Calculations on an O atom (bonded to 1 In and 3 Zn; 3.14 Å from the defect) at an O vacancy holding one H (charge -1; as H on metal; the missing O was bonded to 1 In and 2 Zn; nearest metals Zn at 1.8 Å, In at 1.9 Å, Zn at 1.9 Å, In at 3.1 Å and Ga at 3.5 Å) in a-In–Ga–Zn–O with cation ratio In:Ga:Zn = 3:1:2 with DFT-r2SCAN (remark: such values missed their lab check; a learned potential made the glass; it may ionize in a larger cell; metals trap two of the electrons, and in HSE06 such forms are almost never as stable as charge +1; the sign means little, as η is near 1) yield a C_Q(¹⁷O) of -2.71 MHz and an asymmetry η$_Q$ of the quadrupole coupling tensor of 0.99.
Calculations on an O atom (bonded to 2 Ga and 1 Zn at 1.82 to 1.97 Å) in amorphous Ga-Zn oxide (Ga:Zn = 2:1) (defect-free, quenched sample 4) with HSE06 on r²SCAN geometries (remark: such values missed their lab check; a learned potential made the glass) yield a C_Q(¹⁷O) of 6.25 MHz.
Calculations on an O atom (bonded to 1 In and 2 Zn; to 1 In and 3 Zn without the defect; 1.48 Å from the defect) at interstitial H (charge +1; as a hydroxyl; nearest metals Zn at 2.3 Å, Zn at 2.4 Å, Zn at 2.5 Å, In at 2.6 Å and Zn at 2.7 Å) in amorphous In-Zn-O with In:Zn = 1:2 with HSE06 on r²SCAN geometries (remark: such values missed their lab check; a learned potential made the glass; includes a lasting rearrangement of the glass) yield a C_Q(¹⁷O) of 3.01 MHz.
With DFT-r2SCAN, we obtain for an O atom (bonded to 3 In at 2.07 to 2.16 Å) in a-In–Ga–Zn–O with cation ratio In:Ga:Zn = 5:1:6 (pristine structure from quench run 6) (remark: such values missed their lab check; a learned potential made the glass) a C_Q(¹⁷O) of 2.80 MHz and an asymmetry η$_Q$ of the quadrupole coupling tensor of 0.81.